Crystal; Space group; Method; E_f [eV per atom]
Rb2TeO2F4; I4/m; MS-PBEl; -2.03